Simulation summary

* CaY₂Pd₃ in P4/mmm: DFT-r2SCAN ω_p 5.53 eV, root-mean-square Fermi velocity 7.01 ×10⁵ m/s, product of resistivity and mean free path 12.0 ×10⁻¹⁶ Ω m², ħω_p,min 5.52 eV, ħω_p (max) 5.54 eV, resistivity–mean free path product along the best axis 11.7 ×10⁻¹⁶ Ω m²
* Sr₃Pd₆Sb₅ in Pmmn: DFT-r2SCAN Pd–Sb nearest-neighbor distance 2.67 Å, d_NN(Pd–Pd) 2.81 Å, Sr–Sb nearest-neighbor distance 3.33 Å, Sr–Pd nearest-neighbor distance 3.35 Å
* La₂AgGa in Fm3̄m: DFT-r2SCAN average Bader volume per La atom 25.0 Å³, average Bader volume per Ag atom 28.9 Å³, average Bader volume per Ga atom 31.3 Å³
* Sr₅As₂P₆ in C2/m: r2SCAN+rVV10 cell volume per atom 26.2 A^3/atom
* Ca₂ZnSi₂ in C2/m: DFT-r2SCAN elastic stiffness constant C44 51.1 GPa, elastic stiffness constant C55 46.4 GPa, elastic stiffness constant C66 37.8 GPa, elastic stiffness constant C15 -11.2 GPa, elastic stiffness constant C25 0.1 GPa, elastic stiffness constant C35 -24.6 GPa
* Sr₂AgP in Cmcm: r2SCAN+rVV10 calculated E_gap 0.00 eV
* V₆O₇F₅ in P1: r2SCAN+U mean atoms-in-molecules (AIM) charge on V 2.04 e, mean atoms-in-molecules (AIM) charge on O -1.19 e, mean atoms-in-molecules (AIM) charge on F -0.78 e
* SrCa2PuTe4 in P2/m: r2SCAN+rVV10 Fermi-level density of states g(E_F) in the presence of SOC 0.48 per eV per atom